| Formula | Case | Method | Remark | Lower bound of log10 of the TiN(100)-to-SiO$_{2}$ uptake-rate ratio at 150 °C | Lower bound of log10 of the TiN(100)-to-SiO$_{2}$ uptake-rate ratio at 250 °C | Lower bound of log10 of the TiN(100)-to-SiO$_{2}$ uptake-rate ratio at 350 °C | Upper bound on log10(r_TiN(100)/r_SiO$_{2}$) at 150 °C | Upper bound on log10(r_TiN(100)/r_SiO$_{2}$) at 250 °C | Upper bound on log10(r_TiN(100)/r_SiO$_{2}$) at 350 °C |
|---|---|---|---|---|---|---|---|---|---|
| bare TiN(100) vs. a-SiO$_{2}$, σ(OH) = 4.1 nm⁻² | initial uptake of tricarbonyl(trimethylenemethane)ruthenium after the inhibitor trimethoxy(propyl)silane (100 Pa; a layer with a one-molecule gap in each cell wherever it stays), precursor supplied at 10 Pa | transition-state theory on optB88-vdW//r2SCAN+rVV10 (no better than guessing on published processes) | r2SCAN+rVV10 missed its lab check on sticking probabilities; first steps on ideal surfaces, not a film's selectivity; one patch of a glass that a learned potential made; the limits are for a further step that takes 1 s or no time; the reference surface relaxed to a lower form; the slab has a lower form; this approach missed its lab check on selectivity | -2.8 | 4.6 | 2.0 | 4.6 | 12.9 | 10.8 |